DFT results

I4/mmm Ca4P2O(001) on I4/mmm Rb2CaH4(001) by r2SCAN+rVV10 with HSE06 band edges => VBM of Ca4P2O relative to Rb2CaH4 2.15 eV, CBM of Ca4P2O relative to Rb2CaH4 -0.238 eV
orthorhombic MoP2 (111)/orthorhombic CaB2O4 (001) stack by r2SCAN+rVV10 => smallest cross-interface atomic separation 1.83 Å, interface dipole 1.41 eV
Fe (110)/calcite-type CaCO3 (10−14) by r2SCAN+rVV10 with HSE06 band edges => n-type Schottky barrier 3.45 eV
film of orthorhombic BaZnOS (010) on cubic SrS (100) by r2SCAN+rVV10 with HSE06 band edges => VBM of BaZnOS relative to SrS -0.749 eV, CBM of BaZnOS relative to SrS -0.787 eV
Cmc21 Ge2ON2(010) on R-3c Al2O3(01-12) by r2SCAN+rVV10 with HSE06 band edges => VBM of Ge2ON2 relative to Al2O3 1.02 eV, CBM of Ge2ON2 relative to Al2O3 -2.72 eV
cubic RbCl (100)/tetragonal Ba4As2O (001) stack by r2SCAN+rVV10 => interface separation energy 0.295 J m-2, smallest cross-interface atomic separation 3.21 Å, interface dipole -0.489 eV
Fm-3m MgO(100) on P-43n Ag3PO4(100) by r2SCAN+rVV10 with HSE06 band edges => VBM of MgO relative to Ag3PO4 0.111 eV, CBM of MgO relative to Ag3PO4 5.03 eV
GaGeTe on PtS2 by r2SCAN+rVV10 with HSE06 band edges (remark: this method failed a lab check: barrier for holes) => VBM of PtS2 relative to GaGeTe -1.48 eV
SrTiO3/SrSnO3 heterojunction, strained to LaAl0.25Sc0.75O3 (001) by a dielectric-dependent hybrid + SOC (remark: this method failed a lab check: barrier for electrons) => CBM of SrSnO3 relative to SrTiO3 0.131 eV
film of rhombohedral LaAlO3 (10-14) on cubic Cu3VS4 (110) by r2SCAN+rVV10 with HSE06 band edges => VBM of LaAlO3 relative to Cu3VS4 -1.94 eV, CBM of LaAlO3 relative to Cu3VS4 1.30 eV
film of tetragonal LaOBr (001) on hexagonal MoTe2 (0001) by r2SCAN+rVV10 with HSE06 band edges => VBM of LaOBr relative to MoTe2 -2.72 eV, CBM of LaOBr relative to MoTe2 1.10 eV
tetragonal Ag2BaGeS4 (110)/hexagonal MoTe2 (0001) stack by r2SCAN+rVV10 => interface separation energy 0.412 J m-2, smallest cross-interface atomic separation 2.77 Å, interface dipole 0.327 eV